Relaxed structures from a DFT study of MoBr4 adsorbed on Si-terminated tetragonal MoSi2(112) precovered with 8.1 Cl per nm²

They can include metastable forms and reference structures, such as a clean host or a free molecule. Learned potentials proposed many of the starting structures, and made any amorphous part.

A slab (Br4Cl10Mo25Si60, net moment 1.8 μB), relaxed in rev-vdW-DF2 with the first 48 atoms held:
99
Lattice="12.8556 0 0 -3.222 9.6417 0 0 0 30" pbc="T T F"
Si 3.178 3.18 6
Si 9.606 3.18 6
Si -0.039 6.394 6
Si 6.389 6.394 6
Si 3.172 9.608 6
Si 9.6 9.608 6
Si 5.609 2.397 6.673
Si 12.036 2.397 6.673
Si 2.392 5.611 6.673
Si 8.82 5.611 6.673
Si -0.825 8.825 6.673
Si 5.603 8.825 6.673
Mo 1.581 1.583 7.321
Mo 8.009 1.583 7.321
Mo 4.793 4.797 7.321
Mo 11.22 4.797 7.321
Mo 1.576 8.011 7.321
Mo 8.004 8.011 7.321
Si 3.982 0.769 7.968
Si 10.41 0.769 7.968
Si 0.765 3.983 7.968
Si 7.193 3.983 7.968
Si 3.977 7.197 7.968
Si 10.404 7.197 7.968
Si 3.196 3.199 8.641
Si 9.624 3.199 8.641
Si -0.02 6.413 8.641
Si 6.407 6.413 8.641
Si 3.191 9.627 8.641
Si 9.619 9.627 8.641
Mo 5.597 2.385 9.289
Mo 12.024 2.385 9.289
Mo 2.38 5.599 9.289
Mo 8.808 5.599 9.289
Mo -0.836 8.813 9.289
Mo 5.591 8.813 9.289
Si 1.57 1.571 9.937
Si 7.997 1.571 9.937
Si 4.781 4.785 9.937
Si 11.209 4.785 9.937
Si 1.564 7.999 9.937
Si 7.992 7.999 9.937
Si 4 0.787 10.609
Si 10.428 0.787 10.609
Si 0.784 4.001 10.609
Si 7.212 4.001 10.609
Si 3.995 7.215 10.609
Si 10.423 7.215 10.609
Mo 3.197 3.193 11.243
Mo 9.602 3.195 11.229
Mo 3.183 9.617 11.222
Mo -0.024 6.404 11.27
Mo 6.406 6.389 11.28
Mo 9.607 9.612 11.274
Si 5.615 2.369 11.881
Si 2.411 5.605 11.855
Si 8.756 5.658 11.889
Si -0.822 8.824 11.873
Si 5.582 8.83 11.892
Si 12.001 2.377 12.034
Si 8.021 1.61 12.532
Si -1.457 4.741 12.561
Si 1.607 1.611 12.668
Si 4.799 4.768 12.701
Si 1.629 8.053 12.674
Si 8.037 8.021 12.776
Mo 4.015 0.784 13.127
Mo 3.989 7.219 13.107
Mo 10.366 0.796 13.195
Mo 7.229 3.927 13.22
Mo 0.882 4.041 13.184
Mo -2.385 7.231 13.188
Si 3.234 3.097 13.812
Si 0.085 6.408 13.842
Si 6.281 6.678 13.822
Si -3.071 9.552 13.792
Si 9.58 4.842 13.972
Si 2.691 5.505 14.431
Si 2.973 9.333 14.375
Si 5.776 2.18 14.454
Si 9.172 2.601 14.507
Si -0.534 8.718 14.48
Si 5.473 8.999 14.535
Si 11.754 1.344 15.143
Cl -0.027 3.222 15.417
Cl 6.753 5.271 15.389
Cl 9.841 6.37 15.561
Cl 2.381 8.74 16.32
Cl 5.459 2.467 16.504
Cl -0.975 8.946 16.514
Cl 8.906 2.601 16.589
Cl 3.111 5.371 16.552
Cl 5.711 8.57 16.576
Cl 11.813 0.713 17.096
Br -0.121 5.826 17.762
Br 2.232 2.497 18.288
Mo 1.733 4.764 18.846
Br 3.48 6.138 19.737
Br 0.62 4.319 20.931

A slab (Br4Cl10Mo25Si60, net moment 1 μB), relaxed in rev-vdW-DF2 with the first 48 atoms held:
99
Lattice="12.8556 0 0 -3.222 9.6417 0 0 0 30" pbc="T T F"
Si 3.178 3.18 6
Si 9.606 3.18 6
Si -0.039 6.394 6
Si 6.389 6.394 6
Si 3.172 9.608 6
Si 9.6 9.608 6
Si 5.609 2.397 6.673
Si 12.036 2.397 6.673
Si 2.392 5.611 6.673
Si 8.82 5.611 6.673
Si -0.825 8.825 6.673
Si 5.603 8.825 6.673
Mo 1.581 1.583 7.321
Mo 8.009 1.583 7.321
Mo 4.793 4.797 7.321
Mo 11.22 4.797 7.321
Mo 1.576 8.011 7.321
Mo 8.004 8.011 7.321
Si 3.982 0.769 7.968
Si 10.41 0.769 7.968
Si 0.765 3.983 7.968
Si 7.193 3.983 7.968
Si 3.977 7.197 7.968
Si 10.404 7.197 7.968
Si 3.196 3.199 8.641
Si 9.624 3.199 8.641
Si -0.02 6.413 8.641
Si 6.407 6.413 8.641
Si 3.191 9.627 8.641
Si 9.619 9.627 8.641
Mo 5.597 2.385 9.289
Mo 12.024 2.385 9.289
Mo 2.38 5.599 9.289
Mo 8.808 5.599 9.289
Mo -0.836 8.813 9.289
Mo 5.591 8.813 9.289
Si 1.57 1.571 9.937
Si 7.997 1.571 9.937
Si 4.781 4.785 9.937
Si 11.209 4.785 9.937
Si 1.564 7.999 9.937
Si 7.992 7.999 9.937
Si 4 0.787 10.609
Si 10.428 0.787 10.609
Si 0.784 4.001 10.609
Si 7.212 4.001 10.609
Si 3.995 7.215 10.609
Si 10.423 7.215 10.609
Mo 3.183 3.19 11.232
Mo 9.608 3.204 11.245
Mo 6.408 6.39 11.246
Mo 3.192 9.605 11.232
Mo -0.031 6.41 11.35
Mo 9.595 9.619 11.257
Si 5.625 2.392 11.86
Si 8.778 5.655 11.891
Si -0.831 8.811 11.893
Si 5.565 8.808 11.879
Si 12.008 2.36 12.026
Si 2.407 5.597 12.02
Si 8.003 1.584 12.507
Si -1.482 4.698 12.527
Si 1.652 1.649 12.645
Si 1.651 8.047 12.646
Si 7.992 8.034 12.644
Si 4.808 4.762 12.677
Mo 4.04 0.792 13.085
Mo 10.365 0.767 13.173
Mo 7.246 3.927 13.196
Mo 4.038 7.223 13.17
Mo 0.876 4.027 13.264
Mo 10.375 7.288 13.268
Si 0.166 0.06 13.754
Si 3.316 3.117 13.799
Si 6.364 6.642 13.76
Si 9.635 4.783 14.035
Si -0.163 6.289 14.002
Si 2.999 9.419 14.282
Si 5.727 2.255 14.439
Si 9.071 2.497 14.456
Si 5.556 8.942 14.509
Si -0.599 8.951 14.459
Si 11.593 1.262 15.202
Cl -0.137 3.098 15.367
Si 2.038 4.794 15.407
Cl 6.839 5.285 15.363
Cl 3.656 6.199 15.449
Br 9.197 7.766 15.616
Mo -1.243 7.173 16.109
Cl 2.457 8.984 16.29
Br 10.34 4.947 16.419
Cl 8.675 2.244 16.498
Cl 5.549 2.552 16.49
Cl 5.77 8.491 16.549
Cl -0.867 9.583 16.57
Cl 2.626 3.46 16.917
Br 0.811 6.042 17.137
Cl 11.651 0.906 17.228
Br -1.837 7.297 18.619

A slab (Br4Cl10Mo25Si60, net moment 1.9 μB), relaxed in rev-vdW-DF2 with the first 48 atoms held:
99
Lattice="12.8556 0 0 -3.222 9.6417 0 0 0 30" pbc="T T F"
Si 3.178 3.18 6
Si 9.606 3.18 6
Si -0.039 6.394 6
Si 6.389 6.394 6
Si 3.172 9.608 6
Si 9.6 9.608 6
Si 5.609 2.397 6.673
Si 12.036 2.397 6.673
Si 2.392 5.611 6.673
Si 8.82 5.611 6.673
Si -0.825 8.825 6.673
Si 5.603 8.825 6.673
Mo 1.581 1.583 7.321
Mo 8.009 1.583 7.321
Mo 4.793 4.797 7.321
Mo 11.22 4.797 7.321
Mo 1.576 8.011 7.321
Mo 8.004 8.011 7.321
Si 3.982 0.769 7.968
Si 10.41 0.769 7.968
Si 0.765 3.983 7.968
Si 7.193 3.983 7.968
Si 3.977 7.197 7.968
Si 10.404 7.197 7.968
Si 3.196 3.199 8.641
Si 9.624 3.199 8.641
Si -0.02 6.413 8.641
Si 6.407 6.413 8.641
Si 3.191 9.627 8.641
Si 9.619 9.627 8.641
Mo 5.597 2.385 9.289
Mo 12.024 2.385 9.289
Mo 2.38 5.599 9.289
Mo 8.808 5.599 9.289
Mo -0.836 8.813 9.289
Mo 5.591 8.813 9.289
Si 1.57 1.571 9.937
Si 7.997 1.571 9.937
Si 4.781 4.785 9.937
Si 11.209 4.785 9.937
Si 1.564 7.999 9.937
Si 7.992 7.999 9.937
Si 4 0.787 10.609
Si 10.428 0.787 10.609
Si 0.784 4.001 10.609
Si 7.212 4.001 10.609
Si 3.995 7.215 10.609
Si 10.423 7.215 10.609
Mo 3.197 3.193 11.24
Mo 9.601 3.195 11.23
Mo 3.182 9.618 11.224
Mo -0.025 6.404 11.265
Mo 6.406 6.39 11.282
Mo 9.608 9.611 11.274
Si 5.615 2.369 11.881
Si 2.412 5.603 11.864
Si 8.755 5.659 11.89
Si -0.822 8.824 11.874
Si 5.581 8.831 11.893
Si 12.002 2.377 12.035
Si 8.019 1.611 12.534
Si -1.457 4.739 12.558
Si 1.608 1.612 12.664
Si 4.796 4.772 12.704
Si 1.63 8.055 12.678
Si 8.039 8.024 12.777
Mo 4.012 0.786 13.13
Mo 3.987 7.219 13.108
Mo 10.368 0.799 13.194
Mo 7.227 3.929 13.222
Mo 0.883 4.041 13.175
Mo -2.383 7.229 13.187
Si 3.228 3.113 13.801
Si 0.087 6.403 13.824
Si 6.276 6.682 13.823
Si -3.064 9.55 13.792
Si 9.582 4.835 13.97
Si 2.982 9.353 14.369
Si 5.739 2.21 14.459
Si 9.166 2.597 14.51
Si 2.672 5.534 14.473
Si -0.526 8.704 14.487
Si 5.474 9.002 14.534
Si 11.771 1.36 15.13
Cl 0.002 3.228 15.441
Cl 6.76 5.279 15.388
Cl 9.853 6.359 15.559
Cl 2.41 8.775 16.323
Cl 5.39 2.505 16.508
Cl 2.755 5.322 16.548
Cl -0.931 8.852 16.538
Cl 8.892 2.59 16.594
Cl 5.724 8.568 16.573
Cl 11.821 0.686 17.072
Br -0.621 5.551 18.313
Br 1.81 2.539 18.875
Mo 0.075 3.854 19.83
Br 11.055 2.491 20.363
Br 0.891 4.893 21.808

A slab (Br4Cl10Mo25Si60, net moment 0.9 μB), relaxed in rev-vdW-DF2 with the first 48 atoms held:
99
Lattice="12.8556 0 0 -3.222 9.6417 0 0 0 30" pbc="T T F"
Si 3.178 3.18 6
Si 9.606 3.18 6
Si -0.039 6.394 6
Si 6.389 6.394 6
Si 3.172 9.608 6
Si 9.6 9.608 6
Si 5.609 2.397 6.673
Si 12.036 2.397 6.673
Si 2.392 5.611 6.673
Si 8.82 5.611 6.673
Si -0.825 8.825 6.673
Si 5.603 8.825 6.673
Mo 1.581 1.583 7.321
Mo 8.009 1.583 7.321
Mo 4.793 4.797 7.321
Mo 11.22 4.797 7.321
Mo 1.576 8.011 7.321
Mo 8.004 8.011 7.321
Si 3.982 0.769 7.968
Si 10.41 0.769 7.968
Si 0.765 3.983 7.968
Si 7.193 3.983 7.968
Si 3.977 7.197 7.968
Si 10.404 7.197 7.968
Si 3.196 3.199 8.641
Si 9.624 3.199 8.641
Si -0.02 6.413 8.641
Si 6.407 6.413 8.641
Si 3.191 9.627 8.641
Si 9.619 9.627 8.641
Mo 5.597 2.385 9.289
Mo 12.024 2.385 9.289
Mo 2.38 5.599 9.289
Mo 8.808 5.599 9.289
Mo -0.836 8.813 9.289
Mo 5.591 8.813 9.289
Si 1.57 1.571 9.937
Si 7.997 1.571 9.937
Si 4.781 4.785 9.937
Si 11.209 4.785 9.937
Si 1.564 7.999 9.937
Si 7.992 7.999 9.937
Si 4 0.787 10.609
Si 10.428 0.787 10.609
Si 0.784 4.001 10.609
Si 7.212 4.001 10.609
Si 3.995 7.215 10.609
Si 10.423 7.215 10.609
Mo 3.181 3.175 11.229
Mo 6.401 6.393 11.243
Mo 3.176 9.612 11.246
Mo 9.626 3.204 11.285
Mo -0.023 6.423 11.338
Mo 9.601 9.608 11.255
Si 5.61 2.373 11.866
Si 8.755 5.685 11.86
Si -0.847 8.822 11.93
Si 5.569 8.809 11.883
Si 12.022 2.323 12.037
Si 2.417 5.597 12.02
Si -1.417 4.68 12.445
Si 8.022 1.575 12.547
Si 1.631 1.636 12.611
Si 4.844 4.801 12.646
Si 7.993 8.034 12.66
Si 1.664 8.054 12.68
Mo 3.996 0.81 13.203
Mo 10.375 0.76 13.192
Mo 7.247 3.908 13.158
Mo 4.045 7.233 13.169
Mo 10.384 7.245 13.249
Mo 0.883 4 13.258
Si 3.399 3.227 13.741
Si 0.175 0.02 13.76
Si 6.372 6.631 13.774
Si 9.63 4.738 13.859
Si -0.064 6.222 13.929
Si 3.04 9.393 14.34
Si 5.919 2.16 14.421
Si 9.158 2.564 14.498
Si -0.562 8.659 14.493
Si 5.574 8.944 14.527
Si 11.635 1.243 15.209
Cl 6.833 5.238 15.345
Cl -0.225 3.161 15.387
Si 2.126 4.702 15.412
Cl 3.663 6.2 15.435
Cl 2.963 0.879 15.549
Br 9.174 7.559 15.604
Mo -1.297 6.786 15.99
Cl 2.456 8.931 16.325
Cl 5.649 2.532 16.449
Cl 8.802 2.333 16.538
Cl 5.79 8.496 16.567
Cl 2.738 3.53 17.039
Br 0.842 5.948 17.078
Cl 11.755 0.82 17.215
Br 10.418 5.075 17.401
Br -1.118 8.485 17.821
